We ran r²SCAN+rVV10 on the reaction RuO4 → RuO3* + O* at a full inhibitor layer of diethyl sulfide (bound by Et2S → C2H5S* + C2H5*; 2.2 per nm²) on TiN(100) (clean surface) (1.78 nm² surface unit cell) (remark: an unconfirmed saddle; other bonds change too) and found that its Bader charge of the reacting Ti atom at the transition state is 2.04 e, its Bader charge of the reacting Ru atom at the transition state is 1.48 e and its Bader charge of the reacting O atom at the transition state is -1.02 e.